We ran DFT (PBE) on a neutral Mg vacancy (site 1 of 2) in Mg2SnGeO6 (space group R3) (40-atom cell) and found that its average outward relaxation of the first-neighbor shell around the defect is 0.121 Å and its largest atomic shift in the host crystal is 0.218 Å.
We ran rVV10 on Ge₂SbGaSe₅ (space group P3m1) and found that its mass density is 5.477 g/cm3, its mean nearest-neighbour (NN) spacing is 2.777 Å, its lattice parameter a is 4.005 Å, its unit-cell parameter c is 15.97 Å and its average nearest-neighbor distance around Se (CN = 3) is 2.784 Å.
When a sheet of InGaSe2 (space group P-3m1) (1 layer) is calculated with r²SCAN+rVV10 (remark: doubtful), the electron affinity (EA) is 4.31 eV.
We ran DFT (PBEsol) on Ti₄CN (space group I4̄m2) and found that its lattice parameter a is 4.157 Å, its unit-cell parameter c is 8.801 Å, its mass density is 4.748 g/cm3, its mean nearest-neighbour (NN) spacing is 2.056 Å and its minimum interatomic distance is 2.045 Å.
When Zr3NbTi4Si8 (space group Pmm2) is calculated with LDA (VWN), the average DOS within approximately ±0.4 eV of the Fermi level is 0.589 states/eV per atom.
We ran DFT (PBE) on the Sc₂TiSiO₇ (010) surface (space group Cm) (film thickness 4.3 Å) and found that its VBM depth below vacuum is 5.25 eV.
When CuAl₅ (space group Cmmm) is calculated with DFT (PBE), the average DOS within approximately ±0.2 eV of the Fermi level is 0.369 states/eV per atom.
When the B27 titanium monosilicide (100) surface (film thickness 9.8 Å) is calculated with DFT (LDA), the WF is 3.27 eV.